{"compound": "Ga vacancy near the Si₃N₄/Al₀.₂₅Ga₀.₇₅N interface, polar faces", "system": "0.7 Å into the Al0.25Ga0.75N from interface 1, the metal face, (0001), of Al0.25Ga0.75N against Si3N4, at a site bonded to 4 N", "method": "hybrid DFT (HSE06)", "remark": "one site in one model; this method missed its lab check", "one third of the trace of the 14N hyperfine tensor A, atom with the most spin, charge state +4 [MHz]": 28.9}